compound & space group & functional & volume [Å³ per atom] \\
\hline
HfIrGe & Pnma & r²SCAN & 16.4 \\
Ga$_{2}$O$_{12}$Te$_{2}$Zn$_{3}$ & C2 & r²SCAN & 11.8 \\
CCo$_{4}$ & Pm-3m & r²SCAN & 10.2 \\
tetragonal Cs₂HgSnTe₄ & I-42m & r²SCAN & 40.6 \\
CuF$_{6}$Fe & P2/c & r²SCAN & 12.0 \\
Br$_{4}$CaCs$_{2}$ & I4/mmm & r²SCAN & 41.6 \\
Fe$_{2}$Mn$_{2}$PSi & Pm & r²SCAN & 11.7 \\
K2SrSn4 & Cmc21 & r²SCAN & 37.9 \\